[r2SCAN+U+rVV10] LiV3Cl8 (R-3m): V 3d orbital occupancy per atom = 3.5, EF-referenced center of mass of the occupied V 3d partial DOS = -1.69 eV, Cl 3p orbital occupancy per atom = 5.5, EF-referenced center of mass of the occupied Cl 3p partial DOS = -3.90 eV
[r2SCAN] Li8Rh4O11 (P1): Rh 4d orbital occupancy per atom = 7.2, EF-referenced center of mass of the occupied Rh 4d partial DOS = -3.26 eV, O 2p orbital occupancy per atom = 5.0, EF-referenced center of mass of the occupied O 2p partial DOS = -3.84 eV